At the DFT (r2SCAN) level, a Zn atom (neighbours O at 1.93, 1.94 and 1.97 Å; H at 1.69 Å; nearest metal Zn at 2.79 Å; 1.69 Å from the defect) at an O vacancy holding one H (charge +1; as H on metal; the missing O was bonded to 1 In, 1 Ga and 1 Zn; nearest metals In at 1.7 Å, Ga at 2.1 Å, Zn at 2.2 Å, Zn at 2.8 Å and Ga at 3.0 Å) in amorphous InGaZnO4 (cooled at 3 K/ps) (remark: such values missed their lab check; a learned potential made the glass; the sign means little, as η is near 1) shows a C_Q(⁶⁷Zn) of -9.8 MHz and an EFG tensor asymmetry of 0.95.